DFT results

rev-vdW-DF2 gives P2SSe2 (C2/m) (at a pressure of 0.5 GPa) (remark: doubtful: the gap is so narrow that the bands may be inverted) a mean electron effective mass of 0.13 m_e.

GGA-PBEsol predicts that GaB4As3PSb (P1) (at a pressure of 3 GPa) (remark: doubtful) has a mean electron effective mass of 0.30 m_e.

TASK predicts that CaPb2Te3 (Immm) (+1% uniaxial strain along [010]) (remark: doubtful) has a mean electron effective mass of 0.19 m_e.

r2SCAN+D3(BJ) gives Al3Ga5TeSe7 (P3m1) (at a pressure of 1.5 GPa) a mean electron effective mass of 0.47 m_e.

r²SCAN gives Cs2N3I (P4/mbm) a mean electron effective mass of 0.65 m_e.

r2SCAN+D3(BJ) predicts that C6N6O3 (P21) (at a pressure of 2 GPa) has a mean electron effective mass of 2.20 m_e.

HSE gives Na2BaGeSSe3 (P1) a mean electron effective mass of 0.46 m_e.

GGA-PBEsol gives ZnSrAsH (R-3m) (same cell size and shape as CaZnAsH) a mean electron effective mass of 0.33 m_e.

rMGGAC predicts that 2H delafossite AlAgO2 (shear strain of +3.6% between the [11-20] and [1-100] directions) has a mean electron effective mass of 0.53 m_e.

rVV10 gives C6Cl2N2S4 (P21/c) (at a pressure of 6 GPa) a mean electron effective mass of 0.81 m_e.

r²SCAN gives C5H4N2O3S2 (P-1) a mean electron effective mass of 2.33 m_e.

r2SCAN+D3(BJ) gives PF3 (Ama2) (at a pressure of 4 GPa) (remark: doubtful) a mean electron effective mass of 2.37 m_e.

GGA-PBEsol predicts that Ga2Se3 (P61) ((10-10) in-plane biaxial strain of +1%) has a mean electron effective mass of 0.13 m_e.

PBEsol+D3(BJ) gives BiMgRbCl6 (P312) (remark: doubtful: it relaxed to a cell whose proportions differ from the given one's by over 8%) a mean electron effective mass of 1.31 m_e.

HSE predicts that Na2LaSbTe3S (Pm) (remark: doubtful) has a mean electron effective mass of 0.26 m_e.

r²SCAN gives Ag3AsS4 (Pmn21) a mean electron effective mass of 0.17 m_e.

r2SCAN+D4+SOC predicts that Al5GaSb5As (P1) has a mean electron effective mass of 0.18 m_e.

r²SCAN predicts that AlCo2Ta2As (I-42d) (remark: doubtful) has a mean electron effective mass of 1.37 m_e.

r²SCAN predicts that WIn6O12 (R-3) (shear strain of +5.4% between the [1-100] and [0001] directions) has a mean electron effective mass of 0.27 m_e.

HSE06+D3(BJ) predicts that V2Pd3S8 (P-3m1) has a mean electron effective mass of 0.83 m_e.

HSE predicts that Al2CuAgS4 (I-42m) (at a pressure of 15 GPa) has a mean electron effective mass of 0.45 m_e.

GGA-PBEsol gives BiAlO3 (C2/m) ((001) in-plane biaxial strain of -1%) a mean electron effective mass of 0.73 m_e.

r2SCAN+D3(BJ) gives C6H9N3S2 (P21) (-2.4% biaxial strain in the (001) plane) a mean electron effective mass of 2.46 m_e.

N12 gives C6H7N3O3 (P21/c) ((001) in-plane biaxial strain of +0.8%) (remark: doubtful) a mean electron effective mass of 5.26 m_e.

GGA-PBEsol gives Sn2CsBr5 (I4/mcm) (+3% axial strain along [110] at fixed cross-section) (remark: doubtful) a mean electron effective mass of 0.40 m_e.

TASK gives Cd2Pb3S5 (I4/mmm) a mean electron effective mass of 0.28 m_e.

rev-vdW-DF2 predicts that ScSb3Se4TeS (Pm) (remark: doubtful: the gap is so narrow that the bands may be inverted) has a mean electron effective mass of 0.34 m_e.

WC gives MoNb2O8 (Cmm2) ((001) in-plane biaxial strain of +1%) (remark: doubtful) a mean electron effective mass of 2.13 m_e.

HSE predicts that titanite-type CaSi2O5 has a mean electron effective mass of 0.45 m_e.

r2SCAN+D4 gives C16H6S6 (C2/c) (at 0.5 GPa) a mean electron effective mass of 2.77 m_e.

r2SCAN+D3(BJ) gives C4H4Cl2HgN2O (P21/c) (at a pressure of 4.5 GPa) a mean electron effective mass of 1.53 m_e.

LDA gives NiAs-type MgTe (P63/mmc) (uniaxially strained by +0.5% along [1-100]) a mean electron effective mass of 0.26 m_e.